Simulation summary

| compound | space group | functional | remark | mixing energy relative to CaRuB and CaRuC in the P4/nmm structure [meV atom⁻¹] |
|---|---|---|---|---|
| Ca4Ru4BC3 | I4mm, #107 | SCAN | doubtful: it includes the strain energy of another functional's geometry | -7.848 |